DFT results

AlIn₂GaTeSeS₂ (Pm) by HSE (remark: doubtful: it includes the strain energy of another functional's geometry) -> energy of mixing from In3GaTeSeS2 and Al3GaTeSeS2 in the Pm structure 26.83 meV/atom